Ru<sub>2</sub>TaZr (space group P4/mmm), (102) facet / r2SCAN meta-GGA / surface energy 2.0 J/m²
Sc2BiTe (space group Pbcm), (100) surface / r²SCAN+rVV10 / surface energy 0.9 J/m²
HfZnN<sub>2</sub> (space group P3m1), (10-11) facet / r2SCAN meta-GGA (remark: may be polar) / surface energy 1.7 J/m²
MnMgTe<sub>2</sub> (space group R3m), (11-20) facet / r²SCAN+rVV10 / surface energy 0.5 J/m²
CoDySi<sub>2</sub> (space group Cmcm), (111) facet, spin polarisation off / r2SCAN meta-GGA / surface energy 1.6 J/m²
pilsenite (Bi<sub>4</sub>Te<sub>3</sub>) (space group R-3m), (10-14) facet / r²SCAN+rVV10 / surface energy 0.5 J/m²
CuCeAsH (space group P4/nmm), (102) facet / r2SCAN meta-GGA / surface energy 0.9 J/m²
Al<sub>6</sub>NiLa (space group P4/mmm), (100) facet, spin polarisation off / r2SCAN meta-GGA / surface energy 1.3 J/m²
Ir<sub>3</sub>TiMg<sub>2</sub> (space group Cmmm), (110) facet / r2SCAN meta-GGA / surface energy 2.4 J/m²
CdAg<sub>2</sub>SiSeS<sub>3</sub> (space group Cm), (010) facet / r2SCAN meta-GGA / surface energy 0.5 J/m²
GaSr<sub>2</sub>N (space group Pnma), (010) facet / r2SCAN meta-GGA / surface energy 0.6 J/m²
CuYCaAs<sub>2</sub> (space group P6<sub>3</sub>mc), (0001) facet / r2SCAN meta-GGA / surface energy 1.1 J/m²
Ga<sub>2</sub>Sr<sub>3</sub>O<sub>6</sub> (space group P2<sub>1</sub>/c), (10-2) facet / r2SCAN meta-GGA / surface energy 0.9 J/m²
Eu2VO4 (space group I4/mmm), (211) surface / r2SCAN meta-GGA / surface energy 1.3 J/m²
Pd4Cu3Si (space group I4/mmm), (100) surface / r2SCAN meta-GGA / surface energy 1.4 J/m²
Al<sub>4</sub>La<sub>2</sub>O<sub>9</sub> (space group Pbam), (201) facet / r2SCAN meta-GGA / surface energy 1.2 J/m²
anatase (TiO<sub>2</sub>), (101) facet / r²SCAN+rVV10 / surface energy 0.8 J/m² [experiment: TiO2 (anatase, I41/amd): mean surface energy 0.74 J/m² (anhydrous surface)]
TaGe (space group P2<sub>1</sub>3), (111) facet / GGA-PBEsol / surface energy 2.2 J/m²
PdSrSi (space group P2<sub>1</sub>3), (210) facet / r2SCAN meta-GGA / surface energy 1.1 J/m²
Na3AsSe3 (space group P213), (111) surface / r2SCAN meta-GGA / surface energy 0.3 J/m²
α-Zr (space group P6<sub>3</sub>/mmc), (10-11) facet / r2SCAN meta-GGA / surface energy 1.7 J/m² [experiment: Zr (α (hcp), P63/mmc): mean surface energy 1.9 J/m²]
LuMg4Al3Cr4S16 (space group P2/m), (10-2) surface / r2SCAN meta-GGA / surface energy 1.0 J/m²
cubic Rb<sub>2</sub>Se, (111) facet / r2SCAN meta-GGA / surface energy 0.2 J/m²
ZrLu<sub>2</sub>O<sub>5</sub> (space group Cmcm), (011) facet / r2SCAN meta-GGA / surface energy 1.1 J/m²
NiCu<sub>2</sub>SiO<sub>5</sub> (space group C2/m), (110) facet / r²SCAN+U / surface energy 1.0 J/m²
La<sub>3</sub>Ge<sub>5</sub> (space group Fdd2), (101) facet / r2SCAN meta-GGA / surface energy 0.8 J/m²
Ga<sub>3</sub>KGe (space group I4mm), (112) facet / r²SCAN+rVV10 / surface energy 0.7 J/m²
AlZn<sub>11</sub>Sc (space group C2/m), (20-1) facet / r2SCAN meta-GGA / surface energy 1.1 J/m²
CdIn16Ge7Te32 (space group I-4), (100) surface / r2SCAN meta-GGA (remark: perhaps lowered by a distortion) / surface energy 0.2 J/m²
RhRu<sub>6</sub>Ta<sub>5</sub> (space group Immm), (100) facet / GGA-PBEsol / surface energy 2.8 J/m²
Ni2PtSi4 (space group C2/m), (11-1) surface, no spin / r2SCAN meta-GGA / surface energy 1.5 J/m²
Ga<sub>5</sub>NiU (space group P4/mmm), (100) facet / r2SCAN meta-GGA / surface energy 1.3 J/m²